Simulation summary

3C-silicon carbide, Co(Si), 3C polytype, charge -2, spin 3/2, about Td symmetry, nucleus: C with 3 Si at 1.82 Å and 1 Co at 2.02 Å, 2.02 Å from the atom with the most spin, mean of 4 alike by PBEsol on HSE06 geometries -> carbon-13 contact hyperfine coupling -1.73 MHz, dipolar ¹³C hyperfine coupling constant T (A∥ = a_iso + 2T) 2.87 MHz, Voronoi spin population of the atom 0.101 electrons
cubic diamond (carbon), (Mg(C)–H(i)) defect complex, charge +1, spin 1, about C3v symmetry, nucleus: C with 4 C at 1.50 to 1.55 Å, 2.34 Å from the atom with the most spin, mean of 3 alike by DD-PBE0 on HSE06 geometries -> carbon-13 contact hyperfine coupling 7.46 MHz, dipolar ¹³C hyperfine coupling constant T (A∥ = a_iso + 2T) 1.84 MHz, Voronoi spin population of the atom 0.025 electrons